Crystal, Method, Interface energy [J/m²]
C49-TiSi2/O-terminated diamond (110) Schottky junction, r²SCAN, -2.80
Ag3Sn on 4H-SiC(0001), r²SCAN, 1.86
NiSb on 4H-SiC(000-1), r²SCAN, 1.50
La on CdS(0001), r²SCAN, -4.65
AuCu3/AlGaN2 (000-1) Schottky junction, r²SCAN, 1.82
Pd2Ga on ZnO(10-10), r²SCAN, 1.27
ScIr/Si (111) Schottky junction, r²SCAN, 0.33
"Y3Si5/Si (001) Schottky junction, with Ca segregated at the interface", r²SCAN, 0.68
Y5Si3/3C-SiC (110) Schottky junction, r²SCAN, 1.83
HfW2 on AlGaSb2(110), r²SCAN, 0.79
NbNi3 on BeTe(110), r²SCAN, 1.33
Ru2P/Cd2SeTe (110) Schottky junction, r²SCAN, 0.96